formula & symmetry & theory & remark & result \\
\hline
rhombohedral In2BiTe & R-3m, no. 166 & r2SCAN meta-GGA & - & electronic DOS in a window of about ±0.2 eV centered on the Fermi energy 0.349 states/eV per atom; Fermi velocity averaged over the Fermi surface 9.851 10⁵ m/s \\
Sc2BiSe & Pmmn & HSE06 hybrid DFT & - & electronic DOS in a window of about ±0.2 eV centered on the Fermi energy 0.344 states/eV per atom; G_VRH 43.91 GPa; VRH Young's modulus 110.3 GPa; ν_VRH 0.256; longitudinal sound velocity vl (polycrystalline) 4.473 km/s; transverse acoustic velocity vT in polycrystalline form 2.561 km/s \\
Ni6AlTe2 & I4mm & MS-PBEl & - & electronic DOS in a window of about ±0.2 eV centered on the Fermi energy 0.609 states/eV per atom \\
tetragonal Ti5Fe4Ir & P4/mmm, no. 123 & r2SCAN+rVV10 & doubtful & electronic DOS in a window of about ±0.2 eV centered on the Fermi energy 0.554 states/eV per atom; spin polarization near EF 9.83 %; maximum local spin moment 1.615 Bohr magnetons \\